Simulation summary

Q: What does hybrid DFT (HSE06) give for BaB2O4 [R3c]?
A: The electronic contribution to the dielectric constant is 2.58, the lowest Γ-point optical vibrational wavenumber is 48 cm^-1 and the maximum zone-center phonon frequency with LO-TO splitting is 1565 cm^-1.